mullite-type Al5O6(BO3) / r2SCAN / density 2.94 g/cm³ / energy above competing phases -2 meV/atom / cohesive energy 6.51 eV/atom [experiment: density = 2.92 g/cm³ (ceramic, 99% dense)]
tetragonal Cu2BeSiTe4(211) (space group #121) / r2SCAN+rVV10 / surface energy 0.56 J/m2